Computed values

Task: estimate the HSE result for P on Si's site in HfSiO4 (I41/amd) (in its lowest form at each charge) (remark: not checked against measurements).
Answer: ε(+/−) − E_v 5.75 eV, pressure coefficient of ε(+1/-1) − E_V 21 meV/GPa and pressure coefficient of E_C − ε(+1/-1) 4 meV/GPa

Task: estimate the DD-RSH-CAM result for an In atom occupying an As lattice site in monoclinic arsenic selenide (P2₁/c) (4e Wyckoff site, 3 Se neighbours, mean distance 2.42 Å) (remark: a charge may not be stable; a lower state may be missing).
Answer: ε(−/2−) − E_v 1.99 eV and E_c − ε(−/2−) 0.19 eV

Q: What does HISS give for a Zn atom occupying a La lattice site in hexagonal lanthana (P3̄m1) (net magnetization 2 μB (q = +1), 1 μB (q = 0)) (remark: the same atoms are lower as another defect; the host itself traps this carrier about as well; this method missed its lab check)?
A: The ε(+/0) − E_v is 1.20 eV and the E_c − ε(+/0) is 4.69 eV.

Task: estimate the HSE result for Pd adatom on a freestanding 2H-MoS₂ monolayer (remark: such values missed their lab check).
Answer: ε(+/0) − E_v -0.01 eV, E_c − ε(+/0) 2.24 eV and (+1/0) charge transition level relative to the vacuum level -6.39 eV

Q: What does DD-r²SCAN give for a Tc atom occupying a Hf lattice site in m-hafnia (most stable geometry for each charge state) (remark: not checked against measurements)?
A: The ε(+/0) − E_v is 2.20 eV, the pressure coefficient of ε(+1/0) − E_V is 35 meV/GPa and the pressure coefficient of E_C − ε(+1/0) is -27 meV/GPa.

Task: estimate the DD-r²SCAN result for F at an interstitial site in baddeleyite (zirconium dioxide) (net spin moment: 2 μB for charge +1, 1 μB for charge 0, metastable defect configuration for charge 0) (remark: the same atoms are lower as another defect; the host itself traps this carrier about as well).
Answer: ε(+/0) − E_v 1.08 eV and E_c − ε(+/0) 4.93 eV

Q: What does DD-r²SCAN give for Ti at an interstitial site in 4H-silicon carbide (net magnetization 0 μB (q = +4), 1 μB (q = +3)) (remark: an unsure charge correction)?
A: The ε(4+/3+) − E_v is 0.29 eV and the E_c − ε(4+/3+) is 3.22 eV.

Q: What does r²SCAN with HSE06 band edges give for Mn on Ga's site in α-Ga2O3 (R-3c) (remark: not converged with the cell's size; less sure for a partly filled d or f shell; a charge may not be stable; the carriers may be the host's own; the host's gap may be too narrow; this method missed its lab check)?
A: The ε(3+/2+) − E_v is 0.12 eV and the E_c − ε(3+/2+) is 4.52 eV.

Q: What does DD-r²SCAN give for Rh on Hf's site in HfZrO4 (Pc) (an ordered alloy, in its lowest form at each charge) (remark: not checked against measurements)?
A: The ε(0/−) − E_v is 2.27 eV, the pressure coefficient of ε(0/-1) − E_V is 12 meV/GPa and the pressure coefficient of E_C − ε(0/-1) is 2 meV/GPa.

Task: estimate the HISS result for an Ag atom occupying a Ti lattice site in rutile titanium dioxide (P4₂/mnm) (net magnetization 0 μB (q = +1), 1 μB (q = 0)) (remark: the same atoms are lower as another defect; depends on the cell's size; this method missed its lab check).
Answer: ε(+/0) − E_v 0.95 eV and E_c − ε(+/0) 3.20 eV

Task: estimate the HISS result for Hf on Si's site next to interstitial H in α-quartz SiO2 (P3221) (net spin 1 μB at charge 0 and 0 μB at charge -1, in a metastable form at charge -1) (remark: one charge is never the lowest (negative U); this method missed its lab check).
Answer: ε(0/−) − E_v 5.12 eV and E_c − ε(0/−) 3.86 eV

Q: What does HSE give for Au at an interstitial site in alpha-silicon nitride (P31c) (remark: a lower state may be missing; spin-orbit coupling matters here, and is left out; less sure for a partly filled d or f shell; the host's gap may be too narrow; this method missed its lab check)?
A: The ε(+/0) − E_v is 3.63 eV, the E_c − ε(+/0) is 2.50 eV, the ε(0/−) − E_v is 3.89 eV and the E_c − ε(0/−) is 2.24 eV.

Q: What does dielectric-dependent range-separated hybrid r²SCAN give for substitutional Os on the W site in freestanding 2H-WS₂ monolayer (remark: such values missed their lab check)?
A: The ε(0/−) − E_v is 2.63 eV, the E_c − ε(0/−) is 0.30 eV and the (0/-1) charge transition level relative to the vacuum level is -3.80 eV.

Q: What does HSE give for P on N's site in BN (F-43m) (remark: the host's gap may be too narrow)?
A: The ε(+/0) − E_v is 0.35 eV and the E_c − ε(+/0) is 5.44 eV.

Task: estimate the r²SCAN+rVV10 with HSE06 band edges result for a Hf atom occupying a W lattice site in 2H-tungsten diselenide (remark: spin-orbit coupling matters here, and is left out; less sure for a partly filled d or f shell; a lower state may be missing).
Answer: ε(0/−) − E_v 0.33 eV and E_c − ε(0/−) 1.17 eV

Q: What does G0W0@r²SCAN + r²SCAN relaxation energies give for a Na atom occupying a Nb lattice site in ferroelectric lithium niobate (R3c) (remark: the host's gap is unsure; the carriers probably lie mostly on the host's atoms; not converged with the cell's size; not checked against measurements)?
A: The ε(+/0) − E_v is 1.51 eV.

Task: estimate the dielectric-dependent range-separated hybrid r²SCAN result for substitutional Ru on the Mo site in freestanding 2H-MoSe₂ monolayer (remark: such values missed their lab check).
Answer: ε(2+/+) − E_v 0.20 eV, E_c − ε(2+/+) 2.24 eV, (+2/+1) charge transition level relative to the vacuum level -5.79 eV, ε(+/0) − E_v 1.04 eV, E_c − ε(+/0) 1.40 eV and (+1/0) charge transition level relative to the vacuum level -4.95 eV

Q: What does HSE give for N_O in amorphous In-Ga oxide (In:Ga = 1:1) (averaged over sites) (remark: a learned potential made the glass; not checked against measurements, and a related check on crystals missed)?
A: The ε(+/−) − E_v is 1.92 eV.

Q: What does HSE give for Re on Zr's site in free-standing monolayer 1T-ZrS2 (remark: such values missed their lab check)?
A: The ε(+/0) − E_v is 0.21 eV, the E_c − ε(+/0) is 1.84 eV, the (+1/0) charge transition level relative to the vacuum level is -6.90 eV, the ε(0/−) − E_v is 1.89 eV, the E_c − ε(0/−) is 0.16 eV and the (0/-1) charge transition level relative to the vacuum level is -5.21 eV.

Q: What does DD-r²SCAN give for the complex formed by a substitutional Sn dopant and a substitutional N dopant in diamond cubic silicon (Fd3̄m) (most stable geometry for each charge state)?
A: The ε(+/0) − E_v is 0.61 eV, the pressure coefficient of ε(+1/0) − E_V is 11 meV/GPa and the pressure coefficient of E_C − ε(+1/0) is -28 meV/GPa.

Task: estimate the r²SCAN with HSE06 band edges result for interstitial Mn in MgO (Fm-3m) (remark: a lower state may be missing; less sure for a partly filled d or f shell; an unsure finite-size correction; the host's gap may be too narrow).
Answer: ε(3+/2+) − E_v 2.04 eV and E_c − ε(3+/2+) 4.50 eV

Task: estimate the DD-RSH-CAM result for a Zn atom occupying an Al lattice site in α-aluminum oxide (R3̄c) (remark: a lower state may be missing; the host's gap may be too wide; this method missed its lab check).
Answer: ε(+/0) − E_v 1.93 eV, E_c − ε(+/0) 8.05 eV, ε(0/−) − E_v 2.27 eV and E_c − ε(0/−) 7.71 eV

Q: What does dielectric-dependent range-separated hybrid r²SCAN give for an adatom of C on free-standing monolayer InSe (remark: the defect holds the carrier little better than the perfect sheet does; the same atoms are lower as another defect; such values missed their lab check)?
A: The ε(2+/+) − E_v is -0.25 eV, the E_c − ε(2+/+) is 3.43 eV and the (+2/+1) charge transition level relative to the vacuum level is -7.20 eV.

Q: What does r²SCAN+rVV10 give for substitutional defect W_Pt in an unsupported 1T-PtSe₂ sheet one monolayer thick (remark: such values missed their lab check)?
A: The ε(+/0) − E_v is 0.58 eV, the E_c − ε(+/0) is 0.99 eV, the (+1/0) charge transition level relative to the vacuum level is -5.37 eV, the ε(0/−) − E_v is 1.40 eV, the E_c − ε(0/−) is 0.17 eV and the (0/-1) charge transition level relative to the vacuum level is -4.55 eV.